According to DFT (r2SCAN), Ga3InTi5 (space group P63/mcm) (remark: metallic, and in good metals electrons carry most of the heat) has a bulk over shear modulus of 2.09, a longitudinal sound speed of 5.57 km/s, a transverse sound speed of 3.01 km/s, a mean sound speed of 3.36 km/s, a Debye temperature of 393 K and a minimum lattice thermal conductivity of 0.99 W/(m K).
According to r2SCAN+rVV10, r-BS (space group R-3m) has a bulk over shear modulus of 1.23, a longitudinal sound speed of 6.93 km/s, a transverse sound speed of 4.33 km/s, a mean sound speed of 4.77 km/s, a Debye temperature of 593 K and a minimum lattice thermal conductivity of 1.5 W/(m K).
According to DFT (r2SCAN), Ag3Ga4 (space group P-1) (remark: metallic, and in good metals electrons carry most of the heat) has a bulk over shear modulus of 3.47, a longitudinal sound speed of 3.53 km/s, a transverse sound speed of 1.61 km/s, a mean sound speed of 1.82 km/s, a Debye temperature of 208 K and a minimum lattice thermal conductivity of 0.56 W/(m K).
According to r2SCAN+U, B2FeO6Pb (space group R-3) has a bulk over shear modulus of 2.07, a longitudinal sound speed of 6.15 km/s, a transverse sound speed of 3.33 km/s, a mean sound speed of 3.72 km/s, a Debye temperature of 501 K and a minimum lattice thermal conductivity of 1.5 W/(m K).
At the DFT (r2SCAN) level, Cu5Zn (space group Cmmm) (remark: metallic, and in good metals electrons carry most of the heat) shows a bulk over shear modulus of 2.90, a longitudinal sound speed of 4.98 km/s, a transverse sound speed of 2.42 km/s, a mean sound speed of 2.72 km/s, a Debye temperature of 356 K and a minimum lattice thermal conductivity of 1.1 W/(m K).
At the DFT (r2SCAN) level, Ti2MnCoRh2Al2 (space group P-4m2) (remark: metallic, and in good metals electrons carry most of the heat) shows a bulk over shear modulus of 1.88, a longitudinal sound speed of 5.98 km/s, a transverse sound speed of 3.33 km/s, a mean sound speed of 3.71 km/s, a Debye temperature of 461 K and a minimum lattice thermal conductivity of 1.2 W/(m K).
At the r2SCAN+rVV10 level, GaSe2 (space group P1) shows a bulk over shear modulus of 1.40, a longitudinal sound speed of 3.24 km/s, a transverse sound speed of 1.96 km/s, a mean sound speed of 2.16 km/s, a Debye temperature of 221 K and a minimum lattice thermal conductivity of 0.47 W/(m K).
At the r2SCAN+U level, CoNi2O24P6V3 (space group P1) shows a bulk over shear modulus of 2.50, a longitudinal sound speed of 7.95 km/s, a transverse sound speed of 4.06 km/s, a mean sound speed of 4.55 km/s, a Debye temperature of 596 K and a minimum lattice thermal conductivity of 1.7 W/(m K).